At the DFT (r2SCAN) level, the Ti$_{3}$Os$_{5}$Ge$_{2}$(11$\bar{2}$0) surface (R$\bar{3}$m) shows a work function of 4.70 eV.